Calculated properties

formula & case & functional & remark & result \\
\hline
Al2O3 on Ge(001) & O atom (bonded to 1 Ge at 1.85 Å and 2 Al at 1.89 to 1.90 Å; 1.3 Å into the amorphous Al2O3 from the interface) in a stack & r2SCAN ΔSCF on HSE06 geometries & atoms' shifts narrowly missed their lab check; one small model of the interface & core-level O 1s binding-energy shift (relative to the mean line inside the amorphous Al2O3) -0.34 eV \\
the gas-phase dissociative electron attachment e⁻ + YH2(OH) → YH(OH) + H⁻ & - & CCSD(T)//ωB97X-D3(BJ) & not checked against measurements & thermochemical threshold energy at 0 K 2.31 eV \\
fluorinated α-Al2O3(0001), with 10.2 F per nm² & reaction Al* + 3 F* + 2 C2H6(g) → Al vacancy + AlF(C2H5)2(g) + 2 HF(g) at a top Al atom (originally bonded to 3 F and 3 O), in a rebuilt form of the surface, 1.37 nm² cell & ωB97M-V//r2SCAN+rVV10 & r2SCAN+rVV10 missed its lab check on which materials etch; the starting site has a lower form; the surface has many rebuilt forms, and lower ones may exist & overall reaction energy per atom removed 8.46 eV \\
wurtzite-type GaN with lanthanum substituted on 8.33% of the cation sites & (0001) film, -1% biaxial strain, one Ga44La4N48 SQS & r2SCAN+rVV10 & - & mean Bader charge of Ga 1.65 e; mean Bader charge of La 1.85 e; mean Bader charge of N -1.67 e \\
low-density a-InGaZnO4 (ρ = 5.53 g/cm³) & O atom (bonded to 1 In, 2 Ga and 1 Zn at 1.85 to 2.60 Å), defect-free, melt-quenched sample 3 & HSE06 on r2SCAN geometries & such values missed their lab check; a learned potential made the glass & quadrupole coupling C_Q of ¹⁷O -3.42 MHz \\
reaction Sc(cyclo[CCHCHCHCH])(Cp)* → Sc(Cp)* + cyclo[CCHCHCHCH]* on Al/Sc-terminated Al3Sc(111) & - & r2SCAN+rVV10//rev-vdW-DF2 & the same calculation in rev-vdW-DF2 missed its lab check; DFT didn't follow the whole path & activation barrier from the adsorbed reactant 1.13 eV \\
outward diffusion of N at the Cu(100) surface & 1.7 N atoms/nm², from its most stable site up to 2.15 Å deep to that on the surface & BEEF-vdW on rescaled rev-vdW-DF2 geometries & - & overall barrier (without zero-point energy) 0.08 eV \\
gas-phase dissociative ionization e⁻ + Zr(OiPr)4 → Zr(OiPr)3 + OiPr⁺ (rearranged) + 2 e⁻ & - & r2SCAN-D4//ωB97X-D3(BJ) & not checked against measurements & thermochemical threshold energy at 0 K 10.40 eV \\
product complex for the gas-phase ligand-exchange reaction Ni(CH2CHCH2)2 + SiH2Cl2 → Ni(CH2CHCH2)Cl + SiH2ClCH2CHCH2 & 2S+1 = 1 & ωB97X-D3(BJ) & - & entropy at 298 K and 1 bar relative to the separated reactants -159.1 J/(mol K); total Hirshfeld charge on the first reactant's atoms 0.28 e \\
a single Cu adatom on Ru(0001) with Bi in a quarter of its top layer & - & PBEsol & not checked against measurements; the clean slab's structure differs between functionals; the added element's arrangement is assumed & hopping diffusion barrier in the easiest direction 0.663 eV; barrier for exchange with a surface atom 0.814 eV \\
isolated neutral As–Rh atom pair & different orbitals for different spins, lowest state found & scalar-relativistic r2SCAN & - & net number of unpaired spins (0.3 Å apart) 4; net number of unpaired spins (0.35 Å apart) 0.00; net number of unpaired spins (0.4 Å apart) 0.00; net number of unpaired spins (0.45 Å apart) 0.00; net number of unpaired spins (0.5 Å apart) 2; net number of unpaired spins (0.6 Å apart) 2 \\
gas-phase dissociative electron attachment e⁻ + Zr(MeCp)Me → Zr(MeCp) + CH3⁻ & - & PBE0-D3(BJ)//ωB97X-D3(BJ) & not checked against measurements; a ground state's spin is unsure & thermochemical threshold energy at 0 K 3.03 eV \\